Formula & System & Functional & Remark & Net spin on all the Hf atoms [electrons] & Net spin on all the Hg atoms [electrons] & Net spin on all the O atoms [electrons] \\
\hline
m-HfO$_{2}$ & mercury substitutional on hafnium (Hg$_{Hf}$), q = -3, S = 1/2, approximately C1 symmetry & DD-PBE0 on HSE06 geometries & this charge is never the stable one & 0.09 & 0.45 & 0.46 \\